DFT results

With r2SCAN meta-GGA, we obtain for the KCoO₂ (110) surface (P1) a surface energy of 0.3 J/m².

Calculations on the (10-12) surface of Mg2SiO3(OH)2 (P31m) with r2SCAN+rVV10 (remark: perhaps lowered by a distortion) yield a surface energy of 1.9 J/m².